Task: estimate the PBEsol result for tetragonal Rb2VF4 in I4/mmm (120° spin spiral).
Answer: nearest-neighbor distance averaged over all atoms 2.274 Å

Task: estimate the r2SCAN result for orthorhombic MgHf4N5 in Immm (using the MgTi4N5 cell parameters).
Answer: nearest-neighbor distance averaged over all atoms 2.099 Å and Hf-site bond length averaged over the 6 nearest neighbours 2.127 Å

Task: estimate the HSE06 result for cubic Ba6ZrO8 in Fm-3m (applied [110]–[001] shear of +2.25%).
Answer: nearest-neighbor distance averaged over all atoms 2.437 Å, minimum first-shell coordination distance d_min of Zr 2.154 Å and distance from zirconium to the furthest atom in its first coordination sphere 2.155 Å

Task: estimate the HSE06+D3 result for trigonal Hf2Sn3S2Se8 in P3m1 (+4.5% biaxial strain in (0001), no Poisson relaxation).
Answer: nearest-neighbor distance averaged over all atoms 2.694 Å, minimum first-shell coordination distance d_min of Sn 2.643 Å and distance from tin to the furthest atom in its first coordination sphere 2.731 Å

Q: What does r2SCAN give for tetragonal Nb7Si in I4/mmm (using the V7Si cell parameters)?
A: The nearest-neighbor distance averaged over all atoms is 2.564 Å and the average distance from the Nb site to the atoms in its nearest-neighbour shell is 2.695 Å.

Task: estimate the r2SCAN result for tetragonal Ba2LuWO6 in P4/mmm (uniaxial [100] strain of +2%, laterally clamped).
Answer: nearest-neighbor distance averaged over all atoms 2.202 Å, minimum first-shell coordination distance d_min of Ba 2.902 Å and distance from barium to the furthest atom in its first coordination sphere 3.032 Å

Q: What does r2SCAN give for Cu3AgZn2Si2Te8 in C2 (+1% biaxial strain in the (010) plane, other dimensions held)?
A: The nearest-neighbor distance averaged over all atoms is 2.593 Å, the minimum first-shell coordination distance d_min of Cu is 2.560 Å and the distance from copper to the furthest atom in its first coordination sphere is 2.595 Å.

Task: estimate the HSE06 result for tetragonal SiGeS4 in I-4 (-3% biaxial strain in (100), no Poisson relaxation).
Answer: nearest-neighbor distance averaged over all atoms 2.133 Å, minimum first-shell coordination distance d_min of Si 2.115 Å and distance from silicon to the furthest atom in its first coordination sphere 2.120 Å

Task: estimate the HSE06 result for tetragonal Sr3Hf2Se7 in I4/mmm (using the Ba3Hf2Se7 cell parameters).
Answer: nearest-neighbor distance averaged over all atoms 2.791 Å and average distance from the Sr site to the atoms in its nearest-neighbour shell 3.570 Å

Task: estimate the PBEsol result for Au4Cu3Hg in I4/mmm (on the lattice of Au4Cu3Zn).
Answer: nearest-neighbor distance averaged over all atoms 2.641 Å and Hg-site bond length averaged over the 12 nearest neighbours 2.805 Å

Q: What does r2SCAN give for orthorhombic W2Si3Ge in Amm2 (uniaxial [100] strain of +2.4%, laterally clamped)?
A: The nearest-neighbor distance averaged over all atoms is 2.602 Å, the minimum first-shell coordination distance d_min of Ge is 2.609 Å and the distance from germanium to the furthest atom in its first coordination sphere is 2.712 Å.

Q: What does HSE06 give for rhombohedral CsCuF6 in R-3 (using the CsAuF6 cell parameters)?
A: The nearest-neighbor distance averaged over all atoms is 1.946 Å and the Cu-site bond length averaged over the 6 nearest neighbours is 1.754 Å.

Q: What does r2SCAN give for Hg6S2Se3Te in Pm (on the lattice of Cd6S2Se3Te)?
A: The nearest-neighbor distance averaged over all atoms is 2.609 Å and the Hg-site bond length averaged over the 4 nearest neighbours is 2.654 Å.

Q: What does r2SCAN+rVV10 give for MnSe in P-3m1 (+2% biaxial strain in the (0001) plane, other dimensions held)?
A: The nearest-neighbor distance averaged over all atoms is 2.547 Å, the minimum first-shell coordination distance d_min of Mn is 2.547 Å and the distance from manganese to the furthest atom in its first coordination sphere is 3.124 Å.

Task: estimate the r2SCAN+rVV10 result for monoclinic C10O10Mn2 in C2/c (using the C10O10Tc2 cell parameters).
Answer: nearest-neighbor distance averaged over all atoms 1.203 Å and Mn-site bond length averaged over the 5 nearest neighbours 1.828 Å

Task: estimate the r2SCAN result for Ti2GaC MAX phase in P6_3/mmc (uniaxial [0001] strain of +2.4%, laterally clamped).
Answer: nearest-neighbor distance averaged over all atoms 2.306 Å, minimum first-shell coordination distance d_min of Ga 2.877 Å and distance from gallium to the furthest atom in its first coordination sphere 3.071 Å